Computed values

| compound | symmetry | system | theory | remark | result |
|---|---|---|---|---|---|
| monoclinic ZnGaInO4 | P2/m, No. 10 | defect pair of a missing O atom and Mg replacing Zn, ordered-cation model, O site with local environment In×3, Zn×1, mean 2.12 Å, N↑ − N↓ equivalent to 0 μB at q = +2 and 1 μB at q = +1 | HSE06 hybrid DFT | one charge is never the lowest (negative U); the pair isn't bound at some charges; such energies were too low in their lab check | E_opt (vertical), electron photoionization to the conduction band from charge +1 1.43 eV; classical (Franck-Condon) emission energy for radiative hole capture at charge +1 1.59 eV |
| SiBrCH3 adsorbed on Si-terminated t-WSi2(112) | - | - | RPBE//rev-vdW-DF2 | the same calculation in rev-vdW-DF2 missed its lab check | energy of formation from CH4(g), SiH4(g), HBr(g) and H2(g) -0.61 eV |
| low quartz (SiO2) | - | missing Si atom, -3 charge state, S = 1/2, symmetry close to C1 | HSE06 hybrid DFT | HSE06, which gave the structure, may spread the hole too far | total oxygen spin population 0.99 electrons; total silicon spin population 0.01 electrons |
| a-In2O3 | - | H atom (neighbours In at 1.81 Å (which has 5 O), In at 2.21 Å (5 O); nearest O at 2.53 and 2.76 Å) at an O vacancy holding one H (charge +1; as H on metal; the missing O was bonded to 4 In; nearest metals In at 2.0 Å, In at 2.5 Å, In at 2.6 Å, In at 3.0 Å and In at 3.7 Å) | r2SCAN meta-GGA | such values missed their lab check, which had only other elements; a learned potential made the glass | ²H quadrupole coupling constant C_Q 0.043 MHz; asymmetry ηQ of the quadrupole coupling tensor 0.43 |
| hexagonal Sc5Si3 | P63/mcm, No. 193 | - | RPBE//rev-vdW-DF2 | - | formation enthalpy at 298 K including harmonic vibrational contributions -0.753 eV per atom |
| (2×1) Si(100) with one hydrogen atom chemisorbed on each atom of the surface dimers | - | etch step (*O)2(*SiH)SiH + H(g) → (*O)(*SiH)SiH• + *OH (H• breaking the Si-O back bond, from the O side; O inserted in two of its back bonds), 1.18 nm² supercell | rev-vdW-DF2//r²SCAN+rVV10 | not checked against measurements | product energy relative to the separated reactants -0.31 eV |
| reaction 2/3 Al(CH3)3(g) + MoO2Cl2(g) → Mo(s) + 2/3 AlCl3(g) + 2 CO(g) + 3 H2(g) | - | - | ωB97M-V with measured sublimation enthalpies | this method missed its lab check | heat of reaction at 298 K (ΔH) 0.03 eV |
| 2H-AlN | - | defect pair of H in an interstitial position and Sc replacing Al, charge +1, Cs symmetry, local vibrational mode: the highest of 3, mainly a stretch of N-H | PBEsol at r²SCAN's lattice | - | harmonic wavenumber ν̃ 3074 1/cm |
| cubic Cu | Fm-3m, No. 225 | P in an interstitial position, lowest-energy site, P coordinated by 6 Cu, host Cu displaced off-lattice, P referenced to PH3 with H2 as by-product | r2SCAN meta-GGA | not checked against measurements | E_sol (no ZPE) 2.40 eV; heat of solution with zero-point correction 2.23 eV |
| wurtzite GaN with Zn on 4.17% of the cation sites and Ta on 2.08% of the cation sites | - | stress-free, one quasi-random Ga45Zn2TaN48 cell, lowest unconstrained path found for polarization reversal in 48 formula units | HSE06 on r²SCAN+rVV10 geometries | - | computed Eg (at the transition state) 2.91 eV |
| aqueous conversion of [In(H3SiO4)(OH)(H2O)4]⁺ (octahedral, singlet, ligand bound by 1 O, protonated at O ×3) to [In(H3SiO4)(OH)(H2O)3]⁺ (square pyramidal, singlet, ligand bound by 1 O, protonated at O ×3) | - | balanced by liquid water; ligand, in any protonation state: silicate | PBE0-D3(BJ)/SMD//B3LYP-D4 with no outer waters | not checked against measurements | standard ΔG at 25 °C 14.9 kJ mol⁻¹ |
| 2H-MoSe2:Br (P63/mmc, [Br] = 5.0×10²⁰ cm⁻³, 1.56% of Se sites) | - | bulk layered compound, periodic impurities in the neutral charge state, lattice vectors from r2SCAN+rVV10 before doping, SOC off | LAK on r²SCAN+rVV10 geometries | the same calculation in HSE06 missed its lab check; the mass is rough, as the band is strongly mixed; the sampled k-points may miss some valleys | electron Drude effective mass 0.750 m_e; bare plasma frequency ωp 0.963 eV |
| H* on Ru(0001) with 2.0 pre-adsorbed CN* per nm² | - | 1.02 nm² surface supercell | r²SCAN+rVV10//rev-vdW-DF2 | the same calculation in rev-vdW-DF2 missed its lab check on clean surfaces | energy of formation from H2(g) -0.68 eV; E_ads − E_ads(clean surface), positive if weaker 0.04 eV |
| gaseous SnHEt3⁻ | - | doublet, anion of: triethylhydridotin | ωB97X-D3(BJ) | the ion is at best metastable | lowest Hirshfeld spin population on one ethyl ligand 0.02; highest Hirshfeld spin population on one ethyl ligand 0.27 |
| gas-phase reaction AuMe3(PEt3) → AuMe3 + PEt3 | - | - | a collision-limit estimate on CCSD(T)//PBE0-D3(BJ) | not checked against measurements | upper limit of log10 k∞ (k∞ in s⁻¹) at 200 °C -0.4; upper limit of log10 k∞ (k∞ in s⁻¹) at 300 °C 3.1; upper limit of log10 k∞ (k∞ in s⁻¹) at 400 °C 5.5 |
| polar orthorhombic ZrO2 (space group 29) with cation-site Mg at 3.12% and compensating O vacancies on 1.56% of the O sublattice | - | (111) film, -2% biaxial strain, Zr31MgO63 SQS cell, homogeneous polarization switching via the tetragonal phase | r²SCAN+rVV10 | not checked against measurements; probably an upper bound | polarization switching barrier 26.6 meV per formula unit |
| free-standing Al2O3(001) (θ parent phase, C2/m, thickness of 3 cation layers) | - | clean slab, indexed to a 11.8 × 2.9 × 5.6 Å bulk cell | r²SCAN+rVV10 | not checked against measurements | bond length averaged over cation layer 1 counting inward from the surface with the higher vacuum level E_vac 1.778 angstrom; bond length averaged over cation layer 2 counting inward from the surface with the higher vacuum level E_vac 1.831 angstrom; bond length averaged over cation layer 3 counting inward from the surface with the higher vacuum level E_vac 1.850 angstrom |
| ZnEt2 adsorbed on hydroxylated anatase TiO2(001), with 4.7 terminal OH per nm² | - | coverage 0.78 per nm², intact | r²SCAN+rVV10 | the real surface's reconstruction is left out | sum of the net atomic Bader charges over the adsorbate 0.02 e; change in vacuum level on adsorption 0.27 eV |
| layered hexagonal (held flat) ZnO with Na on 25% of the cation sites and Ga on 25% of the cation sites | - | stress-free, one quasi-random Zn24Na12Ga12O48 cell | r²SCAN+rVV10 | - | Bader charge of Zn (average) 1.30 e; Bader charge of Na (average) 0.85 e; Bader charge of Ga (average) 1.93 e; Bader charge of O (average) -1.34 e |
| C2H5* -> CH3CH* + H* on γ-TiAl(110) with Al termination | - | - | harmonic transition-state theory on optB88-vdW//rev-vdW-DF2 | the same calculation in rev-vdW-DF2 missed its lab check on barriers | log10 of the forward rate constant in s⁻¹ at 200 °C 4.9; log10 of the forward rate constant in s⁻¹ at 300 °C 6.2; log10 of the forward rate constant in s⁻¹ at 400 °C 7.1; log10(k_rev/s⁻¹) at 300 °C, per site at unit coverages 2.2 |
| the reaction SiCl3CH3* → CH3* + SiCl3* on Ir(111) | - | - | optB88-vdW//rev-vdW-DF2 | not checked against measurements | reaction energy with each species adsorbed separately -0.99 eV |
| 3C-SiC | F-43m, No. 216 | Pt replacing C, charge state +2 | r2SCAN meta-GGA | - | Pt displacement from the ideal lattice site 0.01 angstrom |
| amorphous Si3N4 film surface with NH2 and NH site densities of 4.3 and 4.3 nm⁻², respectively | - | reaction N-H* + PCl3 → N-PCl2* + HCl, cell footprint 1.16 nm², gas pressure set to 10 Pa | transition-state theory on optB88-vdW//r²SCAN+rVV10 | r2SCAN+rVV10 missed its lab check on sticking probabilities; its edge-sharing tetrahedra may be unusually reactive; one patch of a glass that a learned potential made; the adsorbed by-product has given its proton to another atom; the adsorbed molecule has a nearly broken bond; the slab has a lower form | log10 of the site-normalized net reaction rate in s⁻¹ at 150 °C, with competing channels neglected 4.3; log10 of the site-normalized net reaction rate in s⁻¹ at 250 °C, with competing channels neglected 4.3; log10 of the site-normalized net reaction rate in s⁻¹ at 350 °C, with competing channels neglected 4.1; log10 of the site-normalized net reaction rate in s⁻¹ at 450 °C, with competing channels neglected 3.7 |
| surface-fluorinated monoclinic HfO2(-111) (F coverage: 18.3 atoms/nm²) | - | ligand transfer F* + HI → I* + HF, which hands I to a top Hf atom (originally bonded to 5 F and 3 O), surface unit cell of 1.31 nm² | r²SCAN+rVV10 | the starting site has a lower form; the surface is metastable, as it has a lower form | zero-point vibrational energy correction to the barrier from the adsorbed state 0.08 eV; ZPE correction to the transition-state energy (vs. separated reactants) 0.12 eV; zero-point energy correction to the pre-reaction adsorption energy 0.04 eV; zero-point vibrational energy correction to the overall reaction energy, separated reactants to separated products 0.06 eV |
| polar orthorhombic ZrO2 (space group 29) with cation-site Ga at 6.25% and compensating O vacancies on 1.56% of the O sublattice | - | (001) film with εxx = εyy = +1% in the film plane, one quasirandom Zr30Ga2O63 supercell, monodomain, index 1 for the long axis, index 3 for the polarization direction relative to fluorite | DFT-LDA | not checked against measurements | piezoelectric coefficient e33 -1.69 C/m²; piezoelectric coefficient e31 -0.99 C/m²; piezoelectric coefficient e32 -1.76 C/m²; piezoelectric coefficient e15 -0.21 C/m²; piezoelectric coefficient e24 1.01 C/m² |
| cubic MgO | Fm-3m, No. 225 | defect pair of H in an interstitial position and a missing Mg atom, charge +1, spin 1, about Cs symmetry, nucleus: O with 6 Mg at 2.08 to 2.14 Å, 5.11 Å from the atom with the most spin, mean of 2 alike | PBEsol on HSE06 geometries | HSE06, which gave the structure, may spread the hole too far | ¹⁷O Fermi contact term -0.55 MHz; ¹⁷O dipolar hyperfine coupling T (A∥ = a_iso + 2T) -2.76 MHz; ¹⁷O quadrupolar coupling constant CQ -0.60 MHz; integrated spin magnetization in the atom's Voronoi volume 0.040 electrons |
| interstitial Ir in amorphous SiO2 | - | charge state q = +3, lowest-energy site per supercell, averaged over supercells | r2SCAN meta-GGA | this method missed its lab check; a learned potential made the glass | minimum interatomic distance to Ir 1.96 angstrom |
| hexagonal PdLi | P-6m2, No. 187 | - | TASK | not checked against measurements | ballistic-limit conductance per cross-sectional area, current crossing the (0001) plane 0.242 ×10¹⁵ S/m²; ballistic-limit conductance per cross-sectional area, current crossing the (10-10) plane 0.691 ×10¹⁵ S/m²; ballistic-limit conductance per cross-sectional area, current crossing the (11-20) plane 0.738 ×10¹⁵ S/m²; ballistic-limit conductance per cross-sectional area, current crossing the (10-11) plane 0.620 ×10¹⁵ S/m²; orientation-averaged ballistic conductance per unit area 0.602 ×10¹⁵ S/m² |
| free pair of neutral magnesium and niobium atoms | - | collision: head-on, energy: CM frame, electronic state: lowest found | scalar-relativistic r²SCAN | not checked against measurements | turning-point distance for a collision energy of 1 eV 2.101 angstrom; turning-point distance for a collision energy of 3 eV 1.896 angstrom; turning-point distance for a collision energy of 10 eV 1.596 angstrom; turning-point distance for a collision energy of 30 eV 1.299 angstrom; turning-point distance for a collision energy of 100 eV 0.993 angstrom; turning-point distance for a collision energy of 300 eV 0.720 angstrom |
| model native oxide of Cu: Cu2O(100), bridging OH coverage 5.6 per nm² | - | MoCl5 adsorbed on a full inhibitor layer of butanethiol (bound by BuSH + OH* → C4H9S* + H2O; 5.6 per nm²), less one molecule per cell,, 1.43 nm² surface unit cell | transition-state theory on r²SCAN+rVV10 | not checked against measurements; with estimated vibrations | Ea(molecular desorption, 400 °C) in the Arrhenius rate law 1.68 eV; log10 of the attempt frequency for molecular desorption in s⁻¹ at 400 °C 18.1; lg(k_des/s⁻¹), molecular desorption, T = 250 °C 1.9; lg(k_des/s⁻¹), molecular desorption, T = 400 °C 5.6; lg(k_des/s⁻¹), molecular desorption, T = 550 °C 7.8 |
| gaseous Mn(OH) | - | name: hydroxomanganese | binary-encounter-Bethe (BEB) theory on Hartree-Fock orbitals with an ωB97M-V threshold | not checked against measurements; Hartree-Fock's electronic state may differ from DFT's | total electron impact ionisation cross-section at 8 eV 0.102 Å²; total electron impact ionisation cross-section at 10 eV 0.506 Å²; total electron impact ionisation cross-section at 12 eV 0.874 Å²; total electron impact ionisation cross-section at 15 eV 1.62 Å²; total electron impact ionisation cross-section at 20 eV 2.70 Å²; total electron impact ionisation cross-section at 30 eV 4.14 Å² |
| gas-phase dissociation SnMe(OMe)3 → Sn(OMe)3 + CH3 | - | - | B2GP-PLYP-D3(BJ)//ωB97X-D3(BJ) | not checked against measurements | bond dissociation energy at 0 K 2.81 eV |